First-principles data

2H-SiC [P63mc], started as wurtzite
functional: DFT-LDA
formation energy: -0.3 eV per atom
expt.: SiC (phase not stated): formation enthalpy -65.3 kJ/mol, or -0.338 eV/atom (298 K, marked uncertain)

ZrSn₃S₅Te₃ [P3m1, #156]
functional: rev-vdW-DF2
formation energy: -0.6 eV per atom